Q: What does DFT (r2SCAN) give for BiSnSbO6 in P312?
A: The electrons per atom (filled shells, Sn 5p) is 0.9, the band centre from the valence band top (filled shells, Sn 5p) is -4.35 eV, the electrons per atom (filled shells, Sb 5s) is 0.7, the band centre from the valence band top (filled shells, Sb 5s) is -8.36 eV, the electrons per atom (filled shells, Sb 5p) is 1.1 and the band centre from the valence band top (filled shells, Sb 5p) is -4.99 eV.

Task: estimate the DFT (r2SCAN) result for PdCu₆Ge in P6̄m2.
Answer: bulk modulus 158 GPa

Task: estimate the DFT (r2SCAN) result for AuInP₂ in C2/m.
Answer: permittivity at 633 nm (ε1) 0.20 and permittivity at 633 nm (ε2) 21

Task: estimate the DFT (r2SCAN) result for LiSr₃NbO₆ in R3̄c.
Answer: electron density of states mass 3.9 m_e, effective density of conduction states at 300 K 1.9e+20 per cm³, distance to the next conduction band 0.00 eV, hole mass 3.3 m_e, hole density of states mass 7.1 m_e and effective density of valence states at 300 K 4.7e+20 per cm³

Q: What does DFT (r2SCAN) give for Ti3Ru4Al in R-3m?
A: The nearest neighbours (Ti–Ru) is 2.59 Å and the nearest neighbours (Ru–Al) is 2.64 Å.

Q: What does r2SCAN+U give for K₂MnFeCl₆ in I4/m?
A: The nearest neighbours (Fe–Cl) is 2.47 Å, the nearest neighbours (Mn–Cl) is 2.52 Å and the nearest neighbours (K–Cl) is 3.19 Å.

Task: estimate the DFT (r2SCAN) result for BaGd2ZnO5 in Pnma.
Answer: nearest neighbours (Zn–O) 1.97 Å, nearest neighbours (Gd–O) 2.33 Å and nearest neighbours (Ba–O) 2.70 Å

Task: estimate the DFT (r2SCAN) result for Sr2NiGe2 in C2/m.
Answer: interband ε2 (3 eV) 8.8 and interband ε2 (5 eV) 6.8